Computed values

compound, symmetry, case, theory, remark, result
zircon-type ZrSiO₄, -, "P_Si center, total spin moment of 1 μB in the -2 charge state and 0 μB in the -3 charge state, with a metastable structure in the -3 charge state", DFT-r2SCAN, "one charge is never the lowest (negative U); one charge would lose its carrier to a band; such barriers missed their lab check, and real ones can be far lower", classical electron capture barrier at charge -2 from the configuration coordinate diagram 0.33 eV
"aqueous cleavage of the Ge-Ge bond of GeH2-Ge on an edge of a ten-atom cage cut from germanium and capped with H, as on a (100) face (a cluster model of germanium) by water", -, "3 additional explicit water molecules, pure water, direct pathway without an adduct", LC-ωPBE-D3(BJ)/SMD//B3LYP-D4, "this method missed its lab check; in ωB97M-V/SMD it lies below a neighboring minimum, so is no barrier from that side", G(TS2) − G(separated reactants) for H transfer at 25 °C 163.6 kJ/mol
"Si(OH)₃-GeH₃ + OH⁻ + N(CH₃)₄⁺ reaction (aqueous, Si-Ge cleavage, SiGe cluster model)", -, "3 extra explicit H2O, [preassociated etchant] = 1 M, associative mechanism", LC-ωPBE-D3(BJ)/SMD//B3LYP-D4, this method missed its lab check, "ΔG_RC relative to isolated reactants (T = 25 °C) -18.9 kJ/mol; ΔG‡(TS1) vs. separated reactants (Si–O formation, 25 °C) 38.7 kJ/mol; Gibbs free energy of the first intermediate (adduct) relative to the separated reactants at 25 °C 7.9 kJ/mol; ΔG_TS2 relative to the free reactants (Si-Ge breaking, T = 25 °C) 17.6 kJ/mol; Gibbs energy of the 2nd intermediate with respect to the infinitely separated reactants at 25 °C (bond ruptured, new group attached to the centre) -34.5 kJ/mol; ΔG(TS3, H transfer) vs. separated reactants at 25 °C -23.9 kJ/mol"
cubic ordered AlSb₀.₁₂₅As₀.₈₇₅, F-43m, "Re_Al center, ordered alloy, 16e, local environment 3As+1Sb, average bond 2.49 Å", DFT-HSE06, "spin-orbit coupling matters here, and is left out; less sure for a partly filled d or f shell", (+1/0) defect level above the top of the valence band 0.65 eV; (+1/0) defect level below the bottom of the conduction band 1.01 eV